Relaxed structures from a DFT study of InMe3 adsorbed on bare GaSb(110)

They can include metastable forms and reference structures, such as a clean host or a free molecule. Learned potentials proposed many of the starting structures, and made any amorphous part.

A slab (C3Ga30H9InSb30), relaxed in r2SCAN+rVV10 with the first 24 atoms held:
73
Lattice="12.9496 0 0 0 12.209 0 0 0 30" pbc="T T F"
Sb 2.157 4.775 5.002
Sb 6.475 4.777 5
Sb 10.793 4.775 5.002
Sb 2.159 10.876 5
Sb 6.475 10.875 5.001
Sb 10.791 10.876 5
Ga 0 3.484 5.759
Ga 4.317 3.487 5.758
Ga 8.633 3.487 5.758
Ga 0 9.585 5.756
Ga 4.316 9.586 5.758
Ga 8.633 9.586 5.758
Sb 0 1.48 7.437
Sb 4.318 1.482 7.436
Sb 8.632 1.482 7.436
Ga 2.156 6.043 7.356
Ga 6.475 6.041 7.355
Ga 10.794 6.043 7.356
Sb 0 7.59 7.443
Sb 4.316 7.584 7.438
Sb 8.634 7.584 7.438
Ga 2.16 12.147 7.351
Ga 6.475 12.145 7.352
Ga 10.789 12.147 7.351
Ga 8.647 3.042 9.58
Ga 12.948 3.034 9.591
Ga 4.303 3.058 9.57
Sb 2.149 4.593 9.597
Sb 6.479 4.577 9.583
Sb 10.797 4.588 9.593
Ga 4.319 9.135 9.597
Ga 8.641 9.135 9.587
Ga 12.947 9.12 9.605
Sb 2.151 10.668 9.582
Sb 6.479 10.676 9.578
Sb 10.801 10.673 9.581
Sb 4.306 1.439 11.666
Sb 8.656 1.413 11.68
Sb 12.93 1.46 11.727
Ga 6.528 6.153 11.731
Ga 2.164 6.069 11.826
Ga 10.743 6.081 11.807
Sb 4.321 7.622 11.786
Sb 12.938 7.593 11.784
Sb 8.657 7.708 11.786
Ga 2.138 12.127 11.813
Ga 6.471 12.115 11.823
Ga 10.805 12.065 11.856
Ga 4.17 3.373 13.376
Ga 8.783 3.351 13.388
Ga 0.002 3.451 13.409
Ga 4.356 9.65 13.475
Ga 12.929 9.609 13.475
Sb 6.482 4.532 13.895
Ga 8.631 9.328 13.916
Sb 2.138 4.77 14.193
Sb 10.812 4.77 14.172
Sb 2.157 10.898 14.18
Sb 6.511 10.947 14.165
Sb 10.773 10.877 14.219
H 7.324 7.586 14.888
H 9.006 7.19 15.446
H 4.321 7.395 15.351
C 8.239 7.96 15.367
In 6.474 6.063 16.334
H 8.036 8.448 16.322
C 4.745 7.36 16.356
H 5.048 8.361 16.664
H 3.979 6.991 17.038
H 8.769 4.973 17.258
C 7.824 5.182 17.757
H 7.406 4.249 18.133
H 7.996 5.861 18.591

A slab (C3Ga30H9InSb30), relaxed in r2SCAN+rVV10 with the first 24 atoms held:
73
Lattice="12.9496 0 0 0 12.209 0 0 0 30" pbc="T T F"
Sb 2.157 4.775 5.002
Sb 6.475 4.777 5
Sb 10.793 4.775 5.002
Sb 2.159 10.876 5
Sb 6.475 10.875 5.001
Sb 10.791 10.876 5
Ga 0 3.484 5.759
Ga 4.317 3.487 5.758
Ga 8.633 3.487 5.758
Ga 0 9.585 5.756
Ga 4.316 9.586 5.758
Ga 8.633 9.586 5.758
Sb 0 1.48 7.437
Sb 4.318 1.482 7.436
Sb 8.632 1.482 7.436
Ga 2.156 6.043 7.356
Ga 6.475 6.041 7.355
Ga 10.794 6.043 7.356
Sb 0 7.59 7.443
Sb 4.316 7.584 7.438
Sb 8.634 7.584 7.438
Ga 2.16 12.147 7.351
Ga 6.475 12.145 7.352
Ga 10.789 12.147 7.351
Ga 0.014 3.041 9.581
Ga 4.315 3.035 9.591
Ga 8.621 3.057 9.57
Sb 2.163 4.588 9.593
Sb 6.466 4.593 9.597
Sb 10.797 4.577 9.583
Ga 0.009 9.14 9.591
Ga 4.314 9.116 9.6
Ga 8.636 9.135 9.597
Sb 2.171 10.673 9.581
Sb 6.467 10.666 9.582
Sb 10.794 10.679 9.578
Sb 0.023 1.413 11.68
Sb 8.622 1.439 11.667
Sb 4.298 1.461 11.726
Ga 10.845 6.153 11.731
Ga 2.11 6.081 11.807
Ga 6.481 6.07 11.826
Sb 4.305 7.593 11.782
Sb 8.639 7.622 11.786
Sb 0.024 7.709 11.787
Ga 6.455 12.126 11.813
Ga 10.788 12.115 11.825
Ga 2.173 12.066 11.856
Ga 0.15 3.351 13.389
Ga 8.487 3.373 13.377
Ga 4.319 3.452 13.409
Ga 4.297 9.609 13.473
Ga 8.673 9.649 13.476
Sb 10.799 4.533 13.896
Ga 0 9.328 13.919
Sb 2.179 4.771 14.172
Sb 6.455 4.771 14.192
Sb 2.142 10.878 14.219
Sb 6.474 10.897 14.18
Sb 10.828 10.946 14.166
H 11.651 7.579 14.888
H 8.636 7.401 15.331
C 12.561 7.961 15.37
H 0.382 7.194 15.455
In 10.781 6.069 16.331
C 9.059 7.376 16.337
H 12.351 8.45 16.323
H 9.369 8.38 16.632
H 8.291 7.021 17.024
H 0.119 4.985 17.28
C 12.117 5.191 17.769
H 11.697 4.255 18.138
H 12.277 5.868 18.607

A slab (C3Ga30H9InSb30), relaxed in r2SCAN+rVV10 with the first 24 atoms held:
73
Lattice="12.9496 0 0 0 12.209 0 0 0 30" pbc="T T F"
Sb 2.157 4.775 5.002
Sb 6.475 4.777 5
Sb 10.793 4.775 5.002
Sb 2.159 10.876 5
Sb 6.475 10.875 5.001
Sb 10.791 10.876 5
Ga 0 3.484 5.759
Ga 4.317 3.487 5.758
Ga 8.633 3.487 5.758
Ga 0 9.585 5.756
Ga 4.316 9.586 5.758
Ga 8.633 9.586 5.758
Sb 0 1.48 7.437
Sb 4.318 1.482 7.436
Sb 8.632 1.482 7.436
Ga 2.156 6.043 7.356
Ga 6.475 6.041 7.355
Ga 10.794 6.043 7.356
Sb 0 7.59 7.443
Sb 4.316 7.584 7.438
Sb 8.634 7.584 7.438
Ga 2.16 12.147 7.351
Ga 6.475 12.145 7.352
Ga 10.789 12.147 7.351
Sb 10.781 10.647 9.542
Ga 4.318 3.037 9.586
Ga 8.628 3.049 9.579
Ga 0.003 3.053 9.578
Sb 2.165 4.588 9.592
Sb 6.47 4.588 9.59
Sb 10.79 4.592 9.601
Ga 0.007 9.132 9.6
Ga 4.324 9.129 9.595
Ga 8.618 9.107 9.616
Sb 2.164 10.673 9.586
Sb 6.478 10.672 9.579
Sb 0.004 1.469 11.707
Sb 4.335 1.465 11.721
Sb 8.601 1.469 11.711
Ga 10.774 12.171 11.697
Ga 2.171 6.057 11.824
Ga 6.514 6.061 11.818
Ga 10.732 6.063 11.84
Sb 4.335 7.593 11.76
Sb 12.938 7.576 11.758
Sb 8.622 7.663 11.817
Ga 2.17 12.149 11.805
Ga 6.47 12.088 11.833
Ga 0.009 3.462 13.394
Ga 4.315 3.461 13.399
Ga 8.615 3.457 13.41
Ga 0.129 9.584 13.427
Ga 4.367 9.599 13.447
Sb 10.732 10.673 13.892
Ga 8.462 9.144 14.028
Sb 10.791 4.722 14.171
Sb 2.159 4.755 14.161
Sb 6.465 4.755 14.16
Sb 2.218 10.914 14.19
Sb 6.489 10.905 14.194
H 0.636 1.439 15.302
H 8.21 1.424 15.333
In 10.898 0.817 15.446
H 9.588 7.47 15.631
C 8.671 8.06 15.667
H 7.822 7.382 15.771
C 8.961 1.512 16.121
C 12.842 1.506 16.098
H 9.016 2.541 16.479
H 12.783 2.527 16.476
H 8.704 8.719 16.537
H 0.224 0.845 16.902
H 8.638 0.865 16.94

A slab (C3Ga30H9InSb30), relaxed in r2SCAN+rVV10 with the first 24 atoms held:
73
Lattice="12.9496 0 0 0 12.209 0 0 0 30" pbc="T T F"
Sb 2.157 4.775 5.002
Sb 6.475 4.777 5
Sb 10.793 4.775 5.002
Sb 2.159 10.876 5
Sb 6.475 10.875 5.001
Sb 10.791 10.876 5
Ga 0 3.484 5.759
Ga 4.317 3.487 5.758
Ga 8.633 3.487 5.758
Ga 0 9.585 5.756
Ga 4.316 9.586 5.758
Ga 8.633 9.586 5.758
Sb 0 1.48 7.437
Sb 4.318 1.482 7.436
Sb 8.632 1.482 7.436
Ga 2.156 6.043 7.356
Ga 6.475 6.041 7.355
Ga 10.794 6.043 7.356
Sb 0 7.59 7.443
Sb 4.316 7.584 7.438
Sb 8.634 7.584 7.438
Ga 2.16 12.147 7.351
Ga 6.475 12.145 7.352
Ga 10.789 12.147 7.351
Ga 0.002 3.03 9.597
Ga 4.324 3.03 9.587
Ga 8.631 3.011 9.601
Sb 2.162 4.571 9.579
Sb 6.485 4.566 9.582
Sb 10.783 4.561 9.584
Ga 4.331 9.147 9.58
Ga 8.631 9.14 9.59
Ga 12.936 9.168 9.575
Sb 2.164 10.685 9.582
Sb 6.48 10.693 9.592
Sb 10.781 10.701 9.596
Ga 2.211 0.049 11.731
Sb 4.338 7.519 11.68
Sb 12.938 7.543 11.666
Sb 8.613 7.565 11.726
Sb 0.005 1.517 11.785
Sb 8.621 1.489 11.783
Sb 4.34 1.604 11.787
Ga 2.155 6.01 11.824
Ga 10.77 6.021 11.813
Ga 6.426 12.185 11.806
Ga 10.797 12.175 11.826
Ga 6.488 5.962 11.856
Ga 4.466 9.456 13.391
Ga 12.802 9.476 13.377
Ga 8.633 9.556 13.408
Ga 0.039 3.544 13.476
Ga 8.612 3.505 13.474
Ga 4.316 3.223 13.918
Sb 2.163 10.637 13.896
Sb 2.195 4.841 14.165
Sb 6.457 4.775 14.22
Sb 10.79 4.793 14.181
Sb 6.494 10.876 14.173
Sb 10.769 10.874 14.192
H 3.024 1.466 14.879
H 12.935 1.298 15.295
C 3.926 1.856 15.369
H 4.7 1.094 15.465
C 0.41 1.294 16.302
H 3.704 2.346 16.318
In 2.124 12.186 16.323
H 0.728 2.302 16.573
H 12.59 0.96 16.997
H 4.39 11.093 17.313
C 3.435 11.314 17.787
H 3.002 10.388 18.164
H 3.591 12.002 18.617

A slab (C3Ga30H9InSb30), relaxed in r2SCAN+rVV10 with the first 24 atoms held:
73
Lattice="12.9496 0 0 0 12.209 0 0 0 30" pbc="T T F"
Sb 2.157 4.775 5.002
Sb 6.475 4.777 5
Sb 10.793 4.775 5.002
Sb 2.159 10.876 5
Sb 6.475 10.875 5.001
Sb 10.791 10.876 5
Ga 0 3.484 5.759
Ga 4.317 3.487 5.758
Ga 8.633 3.487 5.758
Ga 0 9.585 5.756
Ga 4.316 9.586 5.758
Ga 8.633 9.586 5.758
Sb 0 1.48 7.437
Sb 4.318 1.482 7.436
Sb 8.632 1.482 7.436
Ga 2.156 6.043 7.356
Ga 6.475 6.041 7.355
Ga 10.794 6.043 7.356
Sb 0 7.59 7.443
Sb 4.316 7.584 7.438
Sb 8.634 7.584 7.438
Ga 2.16 12.147 7.351
Ga 6.475 12.145 7.352
Ga 10.789 12.147 7.351
Ga 4.315 3.03 9.597
Ga 8.637 3.011 9.601
Ga 12.942 3.029 9.588
Sb 2.155 4.571 9.579
Sb 6.485 4.561 9.584
Sb 10.783 4.566 9.582
Ga 8.636 9.14 9.591
Ga 4.33 9.163 9.57
Ga 12.936 9.152 9.585
Sb 2.156 10.685 9.582
Sb 6.485 10.699 9.596
Sb 10.786 10.695 9.592
Ga 2.108 0.049 11.731
Sb 4.329 7.542 11.665
Sb 12.929 7.519 11.681
Sb 8.655 7.565 11.726
Sb 4.314 1.518 11.786
Sb 8.646 1.489 11.783
Sb 12.928 1.603 11.787
Ga 2.163 6.01 11.824
Ga 6.498 6.022 11.813
Ga 6.47 12.174 11.825
Ga 10.841 12.186 11.807
Ga 10.78 5.961 11.856
Ga 4.466 9.476 13.375
Ga 12.802 9.456 13.392
Ga 8.634 9.556 13.408
Ga 4.279 3.545 13.476
Ga 8.655 3.505 13.474
Ga 0.004 3.222 13.919
Sb 2.155 10.637 13.896
Sb 2.124 4.842 14.166
Sb 6.478 4.794 14.181
Sb 10.811 4.773 14.22
Sb 6.498 10.874 14.191
Sb 10.773 10.876 14.174
H 1.304 1.472 14.882
H 4.336 1.299 15.299
C 0.398 1.856 15.37
H 12.578 1.09 15.462
C 3.914 1.289 16.306
H 0.615 2.346 16.32
In 2.197 12.184 16.323
H 3.599 2.296 16.585
H 4.684 0.948 16.997
H 12.88 11.092 17.316
C 0.887 11.314 17.788
H 1.32 10.387 18.166
H 0.732 12.002 18.619

A slab (C3Ga30H9InSb30), relaxed in r2SCAN+rVV10 with the first 24 atoms held:
73
Lattice="12.9496 0 0 0 12.209 0 0 0 30" pbc="T T F"
Sb 2.157 4.775 5.002
Sb 6.475 4.777 5
Sb 10.793 4.775 5.002
Sb 2.159 10.876 5
Sb 6.475 10.875 5.001
Sb 10.791 10.876 5
Ga 0 3.484 5.759
Ga 4.317 3.487 5.758
Ga 8.633 3.487 5.758
Ga 0 9.585 5.756
Ga 4.316 9.586 5.758
Ga 8.633 9.586 5.758
Sb 0 1.48 7.437
Sb 4.318 1.482 7.436
Sb 8.632 1.482 7.436
Ga 2.156 6.043 7.356
Ga 6.475 6.041 7.355
Ga 10.794 6.043 7.356
Sb 0 7.59 7.443
Sb 4.316 7.584 7.438
Sb 8.634 7.584 7.438
Ga 2.16 12.147 7.351
Ga 6.475 12.145 7.352
Ga 10.789 12.147 7.351
Ga 4.318 3.035 9.591
Ga 8.618 3.042 9.58
Ga 0.012 3.057 9.571
Sb 2.166 4.594 9.597
Sb 6.469 4.588 9.593
Sb 10.787 4.578 9.583
Ga 4.318 9.116 9.601
Ga 8.624 9.135 9.587
Ga 12.947 9.14 9.601
Sb 2.168 10.668 9.583
Sb 6.464 10.671 9.581
Sb 10.785 10.679 9.578
Sb 0.01 1.438 11.667
Sb 8.609 1.415 11.681
Sb 4.335 1.462 11.726
Ga 10.737 6.152 11.732
Ga 2.15 6.07 11.826
Ga 6.522 6.081 11.807
Sb 4.327 7.593 11.783
Sb 12.943 7.622 11.787
Sb 8.608 7.709 11.786
Ga 2.178 12.127 11.814
Ga 10.792 12.116 11.824
Ga 6.46 12.067 11.855
Ga 0.144 3.373 13.377
Ga 8.48 3.352 13.391
Ga 4.313 3.453 13.409
Ga 4.335 9.609 13.474
Ga 12.908 9.649 13.477
Sb 10.782 4.533 13.898
Ga 8.631 9.33 13.916
Sb 2.177 4.771 14.192
Sb 6.452 4.773 14.174
Sb 2.158 10.898 14.181
Sb 6.49 10.88 14.219
Sb 10.752 10.947 14.164
H 9.924 7.575 14.879
H 0.007 7.403 15.304
C 9.02 7.963 15.368
H 8.247 7.2 15.46
In 10.813 6.082 16.325
C 12.528 7.399 16.309
H 9.239 8.453 16.317
H 12.209 8.407 16.579
H 0.346 7.066 17.007
H 8.541 4.99 17.306
C 9.493 5.218 17.785
H 9.925 4.296 18.173
H 9.328 5.912 18.609

A slab (C3Ga30H9InSb30), relaxed in r2SCAN+rVV10 with the first 24 atoms held:
73
Lattice="12.9496 0 0 0 12.209 0 0 0 30" pbc="T T F"
Sb 2.157 4.775 5.002
Sb 6.475 4.777 5
Sb 10.793 4.775 5.002
Sb 2.159 10.876 5
Sb 6.475 10.875 5.001
Sb 10.791 10.876 5
Ga 0 3.484 5.759
Ga 4.317 3.487 5.758
Ga 8.633 3.487 5.758
Ga 0 9.585 5.756
Ga 4.316 9.586 5.758
Ga 8.633 9.586 5.758
Sb 0 1.48 7.437
Sb 4.318 1.482 7.436
Sb 8.632 1.482 7.436
Ga 2.156 6.043 7.356
Ga 6.475 6.041 7.355
Ga 10.794 6.043 7.356
Sb 0 7.59 7.443
Sb 4.316 7.584 7.438
Sb 8.634 7.584 7.438
Ga 2.16 12.147 7.351
Ga 6.475 12.145 7.352
Ga 10.789 12.147 7.351
Ga 0.002 3.029 9.598
Ga 4.325 3.03 9.587
Ga 8.631 3.01 9.601
Sb 2.162 4.571 9.579
Sb 6.486 4.565 9.582
Sb 10.784 4.561 9.584
Ga 4.33 9.146 9.58
Ga 8.631 9.14 9.591
Ga 12.936 9.168 9.575
Sb 2.164 10.685 9.582
Sb 6.48 10.693 9.592
Sb 10.781 10.701 9.596
Ga 2.212 0.049 11.732
Sb 4.34 7.516 11.678
Sb 12.939 7.544 11.667
Sb 8.614 7.564 11.726
Sb 0.005 1.517 11.788
Sb 8.621 1.489 11.783
Sb 4.34 1.604 11.787
Ga 2.155 6.01 11.824
Ga 10.771 6.022 11.813
Ga 6.426 12.185 11.806
Ga 10.797 12.175 11.827
Ga 6.489 5.96 11.856
Ga 4.467 9.454 13.387
Ga 12.804 9.477 13.378
Ga 8.636 9.555 13.408
Ga 0.039 3.546 13.476
Ga 8.612 3.505 13.474
Ga 4.314 3.224 13.917
Sb 2.167 10.636 13.895
Sb 2.194 4.843 14.166
Sb 6.456 4.773 14.22
Sb 10.789 4.793 14.181
Sb 6.495 10.874 14.171
Sb 10.771 10.875 14.193
H 3.004 1.485 14.891
H 4.687 1.085 15.445
H 0.013 1.291 15.357
C 3.921 1.857 15.368
H 3.722 2.344 16.323
In 2.164 12.163 16.336
C 0.431 1.245 16.364
H 0.728 2.244 16.687
H 12.612 0.864 17.037
H 4.46 11.069 17.252
C 3.518 11.284 17.755
H 3.099 10.354 18.138
H 3.697 11.966 18.586

A slab (C3Ga30H9InSb30), relaxed in r2SCAN+rVV10 with the first 24 atoms held:
73
Lattice="12.9496 0 0 0 12.209 0 0 0 30" pbc="T T F"
Sb 2.157 4.775 5.002
Sb 6.475 4.777 5
Sb 10.793 4.775 5.002
Sb 2.159 10.876 5
Sb 6.475 10.875 5.001
Sb 10.791 10.876 5
Ga 0 3.484 5.759
Ga 4.317 3.487 5.758
Ga 8.633 3.487 5.758
Ga 0 9.585 5.756
Ga 4.316 9.586 5.758
Ga 8.633 9.586 5.758
Sb 0 1.48 7.437
Sb 4.318 1.482 7.436
Sb 8.632 1.482 7.436
Ga 2.156 6.043 7.356
Ga 6.475 6.041 7.355
Ga 10.794 6.043 7.356
Sb 0 7.59 7.443
Sb 4.316 7.584 7.438
Sb 8.634 7.584 7.438
Ga 2.16 12.147 7.351
Ga 6.475 12.145 7.352
Ga 10.789 12.147 7.351
Sb 2.167 4.54 9.543
Ga 4.332 3.002 9.616
Ga 8.626 3.024 9.596
Ga 12.942 3.022 9.596
Sb 6.472 4.566 9.579
Sb 10.787 4.566 9.587
Ga 8.632 9.142 9.585
Ga 4.322 9.153 9.579
Ga 12.947 9.164 9.582
Sb 2.162 10.7 9.6
Sb 6.479 10.693 9.589
Sb 10.783 10.696 9.59
Ga 2.175 6.066 11.696
Sb 4.348 7.573 11.709
Sb 8.615 7.569 11.72
Sb 12.946 7.574 11.707
Sb 0.01 1.47 11.757
Sb 8.614 1.489 11.761
Sb 4.328 1.559 11.818
Ga 6.479 5.984 11.833
Ga 10.78 6.043 11.805
Ga 2.218 12.169 11.839
Ga 6.436 12.165 11.819
Ga 10.778 12.162 11.824
Ga 8.583 3.496 13.447
Ga 12.818 3.479 13.425
Ga 4.332 9.559 13.41
Ga 8.635 9.565 13.399
Ga 12.941 9.566 13.396
Sb 2.214 4.569 13.891
Ga 4.486 3.042 14.028
Sb 6.46 4.802 14.194
Sb 10.732 4.81 14.191
Sb 2.159 10.829 14.172
Sb 6.484 10.856 14.16
Sb 10.79 10.859 14.161
H 4.729 7.525 15.334
H 12.306 7.553 15.301
In 2.042 6.918 15.449
H 3.357 1.373 15.635
C 4.274 1.962 15.67
H 5.122 1.284 15.777
C 0.096 7.605 16.101
C 3.979 7.613 16.123
H 4.242 2.625 16.537
H 0.157 8.62 16.495
H 3.926 8.641 16.483
H 12.707 6.933 16.893
H 4.302 6.964 16.941

A slab (C3Ga30H9InSb30), relaxed in r2SCAN+rVV10 with the first 24 atoms held:
73
Lattice="12.9496 0 0 0 12.209 0 0 0 30" pbc="T T F"
Sb 2.157 4.775 5.002
Sb 6.475 4.777 5
Sb 10.793 4.775 5.002
Sb 2.159 10.876 5
Sb 6.475 10.875 5.001
Sb 10.791 10.876 5
Ga 0 3.484 5.759
Ga 4.317 3.487 5.758
Ga 8.633 3.487 5.758
Ga 0 9.585 5.756
Ga 4.316 9.586 5.758
Ga 8.633 9.586 5.758
Sb 0 1.48 7.437
Sb 4.318 1.482 7.436
Sb 8.632 1.482 7.436
Ga 2.156 6.043 7.356
Ga 6.475 6.041 7.355
Ga 10.794 6.043 7.356
Sb 0 7.59 7.443
Sb 4.316 7.584 7.438
Sb 8.634 7.584 7.438
Ga 2.16 12.147 7.351
Ga 6.475 12.145 7.352
Ga 10.789 12.147 7.351
Sb 2.167 4.539 9.543
Ga 4.332 3.002 9.616
Ga 8.627 3.024 9.596
Ga 12.943 3.021 9.596
Sb 6.472 4.566 9.58
Sb 10.788 4.566 9.587
Ga 8.633 9.142 9.585
Ga 4.323 9.154 9.578
Ga 12.947 9.164 9.581
Sb 2.162 10.7 9.6
Sb 6.48 10.694 9.589
Sb 10.784 10.697 9.59
Ga 2.176 6.066 11.695
Sb 4.349 7.573 11.709
Sb 8.616 7.569 11.72
Sb 12.947 7.574 11.706
Sb 0.013 1.471 11.758
Sb 8.616 1.49 11.762
Sb 4.33 1.559 11.818
Ga 6.481 5.984 11.834
Ga 10.782 6.044 11.805
Ga 2.219 12.168 11.84
Ga 6.438 12.166 11.818
Ga 10.78 12.163 11.825
Ga 8.585 3.497 13.448
Ga 12.823 3.481 13.426
Ga 4.335 9.56 13.409
Ga 8.636 9.566 13.398
Ga 12.943 9.566 13.395
Sb 2.219 4.572 13.892
Ga 4.488 3.042 14.028
Sb 6.462 4.802 14.195
Sb 10.735 4.811 14.191
Sb 2.161 10.826 14.172
Sb 6.486 10.858 14.159
Sb 10.792 10.859 14.161
H 4.75 7.529 15.331
H 12.323 7.552 15.311
In 2.061 6.925 15.448
H 3.356 1.375 15.634
C 4.275 1.961 15.669
H 5.122 1.28 15.774
C 0.118 7.614 16.106
C 4.001 7.615 16.121
H 4.245 2.623 16.537
H 0.179 8.632 16.49
H 3.949 8.641 16.484
H 12.736 6.948 16.906
H 4.324 6.962 16.936
